compound, symmetry, system, functional, remark, Se 3d core-electron binding energy shift (ΔCEBE) relative to the pristine lattice [eV], Se 3d initial-state CLS vs. defect-free bulk [eV], final-state contribution to the Se 3d core-level shift relative to the perfect crystal [eV]
zincblende ZnSe, #216, "Se vacancy (V_Se), charge +2, atom: Se with 4 Zn at 2.37 to 2.49 Å, 4.0 Å from the defect", r²SCAN ΔSCF, "such values missed their lab check, which had only other elements", 0.76, 0.76, 0.00